Simulation summary

calcium gadolinium oxide (CaGd2O4) (#227) by r2SCAN => B_0 114 GPa
Na6CeO5 (Cmcm) by r2SCAN => B_0 62 GPa
barium scandium oxide (Ba3Sc4O9) (#166) by r2SCAN+rVV10 => B_0 135 GPa
eta-carbide Mo3Ni3C by r2SCAN => B_0 283 GPa
Sc2AsO2 (I4/mmm) by r2SCAN => B_0 98 GPa
palladium thallium boride (Pd6Tl2B) (#123) by r2SCAN => B_0 143 GPa
La2NF (R-3m) by r2SCAN => B_0 90 GPa
yttrium tantalum oxide (YTa3O9) (#11) by r2SCAN => B_0 149 GPa